DFT results

Cs2SrMnBr6 (P-3m1) / SOGGA / maximum site-projected spin moment: 4.412 Bohr magnetons
Sr3Cu4Al2 (C2/m) / AM05 / mean density of states in a window of roughly ±0.4 eV centred on E_F: 0.519 states/eV per atom
BaAuIn2Si (100) surface (I4mm), film thickness 6.9 Å / PET-MAD-S 1.6 (machine-learned potential) / surface energy σ: 0.7 J/m^2
Ba2TaS2Se2 (I4/mmm) / PBEsol (remark: without LO-TO splitting) / highest phonon wavenumber at q = 0 (without LO–TO splitting): 389 cm-1